Calculated properties

orthorhombic V4Fe3Si (Fmm2), double counting: fixed, bands: pbesol, kelvin: 600; PBEsol+DMFT at 600 K with a fixed double counting, paramagnetic; computed paramagnetic-phase band gap from dynamical mean-field theory 0.0 eV; DMFT mass enhancement 1.32; Sommerfeld coefficient γ per formula unit from DMFT 23.4 mJ/(mol K²); largest long-time local moment (z component, paramagnetic DMFT) 0.25 μ_B; largest instantaneous local magnetic moment along one axis from DMFT 1.91 μ_B